compound & symmetry & method & average volume per atom [Å³/atom] \\
\hline
ScBiAl$_{2}$O$_{6}$ & R3, no. 146 & DFT-PBEsol & 10.4 \\